Simulation summary

With harmonic transition-state theory on rev-vdW-DF2, we obtain for the elementary step Si(CH3)2(OH)* + * → Si(CH3)2* + OH* on Ru(0001) (remark: this method missed its lab check on barriers) a log10 of the forward rate constant in s⁻¹ (200 °C) of 5.3, a log10 of the forward rate constant in s⁻¹ (300 °C) of 6.6, a log10 of the forward rate constant in s⁻¹ (400 °C) of 7.6 and a log10 of the backward rate constant in s⁻¹ (300 °C, per site at unit coverages) of 8.8.

With harmonic transition-state theory on RPBE//rev-vdW-DF2, we obtain for CO* → C* + O* on Mo(111) a log10 of the forward rate constant in s⁻¹ (200 °C) of 4.6, a log10 of the forward rate constant in s⁻¹ (300 °C) of 6.0, a log10 of the forward rate constant in s⁻¹ (400 °C) of 7.0, a log10 of the backward rate constant in s⁻¹ (300 °C, per site at unit coverages) of 0.9 and a log10 of the reaction probability per collision from the gas (300 °C) of 0.0.